Simulation summary

## ScAl2 in Cmmm
r2SCAN results
net magnetic moment μ: 0.00 μ_B/atom

## Li$_{16}$Mn$_{7}$WTe$_{8}$O$_{48}$ in P1
r2SCAN+U results
net magnetic moment μ: 0.29 μ_B/atom

## CoIrSb$_{4}$C$_{6}$O$_{6}$F$_{26}$ in P1
r2SCAN+rVV10 results
net magnetic moment μ: 0.00 μ_B/atom

## Sr2Zn5Ga3 in P-4m2
r2SCAN results
net magnetic moment μ: 0.00 μ_B/atom

## GdCo2B2 in I4/mmm
r2SCAN results
remark: the magnetic order is undecided
net magnetic moment μ: 1.41 μ_B/atom
measured: saturation moment per atom 1.4 μB (single crystal)

## TlPb2Se3 in Immm
r2SCAN+rVV10 results
net magnetic moment μ: 0.00 μ_B/atom

## CaTiSe$_{2}$ in R$\bar{3}$m
r2SCAN results
net magnetic moment μ: 0.00 μ_B/atom

## Ba$_{2}$ZnGa in P2$_{1}$/m
revTPSS results
net magnetic moment μ: 0.00 μ_B/atom

## Si3Te2Se in P-3m1
r2SCAN+rVV10 results
net magnetic moment μ: 0.00 μ_B/atom

## CaLa$_{2}$S$_{4}$ in I$\bar{4}$2d
r2SCAN results
net magnetic moment μ: 0.00 μ_B/atom

## YPt2Sn in P63/mmc
r2SCAN+rVV10 results
net magnetic moment μ: 0.00 μ_B/atom

## NiAuBi$_{2}$ in P$\bar{3}$m1
r2SCAN results
net magnetic moment μ: 0.00 μ_B/atom

## Hf$_{4}$AlC$_{2}$N in P6$_{3}$/mmc
r2SCAN results
net magnetic moment μ: 0.00 μ_B/atom

## CaZrPd$_{2}$ in Fm$\bar{3}$m
r2SCAN results
net magnetic moment μ: 0.00 μ_B/atom

## NbNi$_{2}$ in Fd$\bar{3}$m
r2SCAN results
net magnetic moment μ: 0.47 μ_B/atom

## PtAg2Se in Cmcm
r2SCAN results
net magnetic moment μ: 0.00 μ_B/atom

## ScMnOs in Cmcm
r2SCAN results
net magnetic moment μ: 0.05 μ_B/atom

## BaAl$_{2}$O$_{4}$ in P2$_{1}$2$_{1}$2$_{1}$
r2SCAN results
net magnetic moment μ: 0.00 μ_B/atom

## Ca$_{2}$P$_{2}$S$_{6}$ in C2/m
r2SCAN results
net magnetic moment μ: 0.00 μ_B/atom

## ordered Mg$_{0.2}$Zn$_{0.8}$Te in I$\bar{4}$
HSE06 results
net magnetic moment μ: 0.00 μ_B/atom

## NaBr in P6$_{3}$/mmc
r2SCAN results
net magnetic moment μ: 0.00 μ_B/atom

## RbInTe in Cmcm
rev-vdW-DF2 results
net magnetic moment μ: 0.00 μ_B/atom

## ordered In$_{0.5}$Al$_{0.5}$O in Pna2$_{1}$
r2SCAN results
net magnetic moment μ: 0.00 μ_B/atom

## PuNi2Si2 in I4/mmm
r2SCAN results
net magnetic moment μ: 0.00 μ_B/atom

## TaNb2Au in Ama2
r2SCAN results
remark: the magnetic order is undecided
net magnetic moment μ: 0.15 μ_B/atom

## Ti$_{2}$GaC MAX phase in P6$_{3}$/mmc
PBEsol results
net magnetic moment μ: 0.00 μ_B/atom

## AlSiCN in P3m1
PBEsol results
net magnetic moment μ: 0.00 μ_B/atom

## ZrTi$_{2}$Co$_{3}$ in P4/mmm
r2SCAN results
net magnetic moment μ: 0.47 μ_B/atom

## Y$_{8}$OsSi$_{7}$O$_{28}$ in Cm
revTPSS results
net magnetic moment μ: 0.00 μ_B/atom

## CoBeSi$_{2}$P$_{4}$ in I$\bar{4}$
r2SCAN results
net magnetic moment μ: 0.38 μ_B/atom

## Rb2HfSe3 in C2/c
r2SCAN+rVV10 results
net magnetic moment μ: 0.00 μ_B/atom

## Li24RhNb7O32 in Cm
r2SCAN results
remark: the magnetic order is undecided
net magnetic moment μ: 0.03 μ_B/atom